DFT results

Compound	Space group	Case	Functional	Remark	Minimum ∂E_m/∂ε_biax over orientations, (110) plane, tensile strain positive [meV/%]	Strain derivative of the migration barrier for biaxial strain in the (110) plane (tensile positive), maximum over orientations [meV/%]	Lowest (signed) strain coefficient of the migration energy among orientations, under uniaxial tension along [100] [meV/%]	Maximum strain derivative of the migration barrier over orientations, uniaxial stress along [100] (tensile strain positive) [meV/%]
Nb	#229	N hopping between interstitial positions, path: the lowest for long-range travel	GGA-PBEsol	this method makes the host too soft in shear; an unconfirmed saddle; this method missed its lab check	-35	35	-33	43